1. rock-salt CdO: PBE a-axis length 4.779 Å; vs measured: a = 4.695 Å (cubic)